formula & symmetry & case & method & ⟨dNN⟩ [Å] & average of the 4 shortest interatomic distances from the As site [Å] \\
\hline
Ga₃InAs₃Sb & P3m1, #156 & at the lattice parameters of InGa₃P₃Sb & GGA-PBEsol & 2.436 & 2.462 \\